Compound  Theory  Remark  Result
reaction CH2CHCH2O* + O* → CH2CHCHO* + OH* on the Rh(111) surface  harmonic transition-state theory on RPBE//rev-vdW-DF2  -  log10 of the forward rate coefficient in s⁻¹ per surface site at 200 °C, for unit coverages of the reactants 1.6; log10 of the forward rate coefficient in s⁻¹ per surface site at 300 °C, for unit coverages of the reactants 3.6; log10 of the forward rate coefficient in s⁻¹ per surface site at 400 °C, for unit coverages of the reactants 5.0; log₁₀(k_−1/s⁻¹), reverse step, per site with θ = 1 for each reacting adsorbate, T = 300 °C 0.8
cleavage of CHCHCHCHC* into CHCHCH* and CHC* on PtSi(011) terminated by Si (axis convention b < a < c)  harmonic transition-state theory on rev-vdW-DF2  this method missed its lab check on barriers; the surface itself rearranges  base-10 logarithm of the forward reaction rate constant in s⁻¹ at 200 °C -2.6; base-10 logarithm of the forward reaction rate constant in s⁻¹ at 300 °C 0.3; base-10 logarithm of the forward reaction rate constant in s⁻¹ at 400 °C 2.3